First-principles data

crystal; symmetry; case; method; Cl–C distance to the 3 nearest C neighbors [angstrom]; radial force constant kr between Cl and each of its 3 nearest C neighbours [eV/Å²]; 4th shortest Cl–C interatomic distance [angstrom]; spring constant along the line from chlorine to the 4th closest carbon atom [eV/Å²]
C; Fd-3m; Cl on C's site, charge +1; r²SCAN; 1.74; 6.8; 2.04; 9.0